First-principles data

crystal & space group & case & theory & remark & result & observed \\
\hline
orthorhombic VCr$_2$AlB$_4$ & Pmmm & - & DFT-HSE06 & - & lowest optical phonon at the zone centre (negative if imaginary) 226.9 cm⁻¹ & - \\
tetragonal Ru$_6$CoSi$_7$ & P4/mmm & - & DFT-r2SCAN & - & lowest optical phonon at the zone centre (negative if imaginary) 50.88 cm⁻¹ & - \\
monoclinic Pb$_2$MgZnTe$_4$ & Pm & - & DFT-HSE06 & - & mean electron effective mass 0.47 m_e & - \\
rhombohedral La$_4$Ga$_3$ & R$\bar{3}$ & - & DFT-HSE06 & - & volume 28.3 Å³/atom & - \\
rhombohedral HfNb$_2$WC$_4$ & R3m & - & DFT-r2SCAN & - & density of states within about 0.2 eV of the Fermi level 0.309 states/eV per atom; shear modulus (Hill average) 214.6 GPa; Young's modulus (Hill average) 523.7 GPa; elastic constant C11 587.2 GPa; elastic constant C12 156.0 GPa; elastic constant C13 191.3 GPa & - \\
Sn6Ge5Si5 & P3m1 & +1% biaxial strain in the (0001) plane & DFT-HSE06 & - & theoretical band gap 0.00 eV & - \\
triclinic Zr$_3$SnSe$_6$Te$_2$ & P1 & at 2 GPa & r2SCAN+D3(BJ) & - & lattice constant a 6.641 Å; lattice constant b 7.659 Å; lattice constant c 7.611 Å; density 5.886 g/cm³; mean distance to the nearest neighbour 2.684 Å; shortest distance from Se to its first shell of neighbours 2.611 Å & - \\
HfMnRhGe & F-43m & - & PET-OMat-S+D3(BJ) (machine-learned potential) & without LO-TO splitting & highest zone-center phonon frequency 247 cm-1 & - \\
rhombohedral NiMoF$_6$ & R$\bar{3}$ & -1.2% uniaxial strain along [0001] & evGW+BSE & - & binding energy of the lowest direct exciton 3.281 eV; energy of the lowest bright exciton 3.898 eV & - \\
ScTi2As & Cmcm & on the lattice of ScZr2As & DFT-PBEsol & - & elastic Debye temperature 370.7 K & - \\
MgVCo4Ga2 & P4/mmm & - & OFR2 & - & net magnetic moment 0.15 μB/atom & - \\
tetragonal AgAuCdSiS$_4$ & I$\bar{4}$ & - & GW (G₀W₀@HSE06) & - & theoretical smallest direct gap 1.900 eV & - \\
tetragonal W$_2$RuCo & P4/mmm & - & DFT-r2SCAN & - & formation energy 0.14 eV/atom & - \\
B2 CoFe & Pm$\bar{3}$m & - & PET-OMat-S (machine-learned potential) & - & formation energy -0.06 eV/atom & - \\
orthorhombic carbon disulphide & Pnma & - & r2SCAN+D3(BJ) & - & density 1.623 g/cm³; mean distance to the nearest neighbour 1.552 Å; lattice constant a 8.404 Å; lattice constant b 6.521 Å; lattice constant c 5.684 Å; mean distance from the S site to its first shell of neighbours 1.552 Å & CS2 (Cmce): density 1.554 g/cm³ \\
tetragonal Cr$_2$FeGaN & P4/mmm & -1.2% biaxial strain in the (001) plane & DFT (LDA) & - & net magnetic moment 0.27 μB/atom & - \\
PbSrBiSbO6 & F-43m & - & DFT-PBEsol & - & hole mass (harmonic mean over directions) 0.643 m_e & - \\
trigonal CsInMo$_2$O$_8$ & P$\bar{3}$m1 & -2.4% uniaxial strain along [11-20] & MACE-MPA-0 (machine-learned potential) & - & energy relative to the unstrained cell 0.796 meV/atom; uniaxial stress, positive in tension -1.020 GPa & - \\
rhombohedral Mg$_3$HgZnS$_5$ & R3m & on the lattice of Cd3HgZnS5 & DFT-HSE06 & - & mean distance to the nearest neighbour 2.492 Å; mean distance from the Mg site to its 4 nearest neighbours 2.510 Å & - \\
orthorhombic Ca$_4$Pd$_3$Zn & Pmm2 & - & DFT-PBEsol & - & volume 23.4 Å³/atom & - \\
hexagonal ordered Cu$_5$Al$_{0.5}$In$_{0.5}$ & P$\bar{6}$2m & +1% biaxial strain in the (0001) plane & DFT-PBEsol & - & volume 12.5 Å³/atom & - \\
trigonal V$_4$TiSSe$_9$ & P3m1 & - & DFT-PBEsol & - & net magnetic moment 0.22 μB/atom & - \\
BeZnSe2 & Pm & - & MACE-MPA-0 (machine-learned potential) & - & energy relative to the Cm order 6.370 meV/atom & - \\
Cs2LiRhF6 & P-3m1 & -2% uniaxial strain along [11-20] & DFT-PBEsol & - & volume 16.8 Å³/atom & - \\